Simulation summary

Q: What does r2SCAN meta-GGA give for cubic LiCdSb (F-43m, #216)?
A: The density is 5.36 g/cm³, the energy above competing phases is -52 meV/atom and the cohesive energy is 2.21 eV/atom.

Task: estimate the r²SCAN+rVV10 result for monoclinic NbO<sub>2</sub>(ClO<sub>2</sub>) (P2<sub>1</sub>/m, #11).
Answer: density 3.68 g/cm³, energy above competing phases 177 meV/atom and cohesive energy 4.83 eV/atom

Q: What does DFT (PBEsol) give for cubic LiMgRhAs (F-43m, #216)?
A: The density is 6.10 g/cm³ and the states at Fermi level is 0.46 per eV per atom.

Q: What does r2SCAN meta-GGA give for monoclinic CrRuP<sub>4</sub> (P2/m, #10)?
A: The density is 5.19 g/cm³, the energy above competing phases is 69 meV/atom and the cohesive energy is 4.41 eV/atom.

Task: estimate the r²SCAN+rVV10 result for trigonal La<sub>3</sub>Co (P-3m1, #164).
Answer: density 6.29 g/cm³ and cohesive energy 4.33 eV/atom

Task: estimate the r²SCAN+rVV10 result for rhombohedral SrSn<sub>2</sub>As<sub>2</sub> (R-3m, #166).
Answer: density 5.73 g/cm³, energy above competing phases -36 meV/atom, cohesive energy 3.65 eV/atom and states at Fermi level 0.02 per eV per atom

Q: What does r²SCAN+rVV10 give for Ba2AcAu3Si3 (P-6m2)?
A: The density is 8.29 g/cm³, the energy above competing phases is 28 meV/atom, the cohesive energy is 4.54 eV/atom and the states at Fermi level is 0.51 per eV per atom.

Task: estimate the r2SCAN meta-GGA result for cubic RbBF<sub>4</sub> (rubidium tetrafluoroborate) (P2<sub>1</sub>3, #198) (ISPIN = 1).
Answer: density 2.83 g/cm³ and cohesive energy 4.97 eV/atom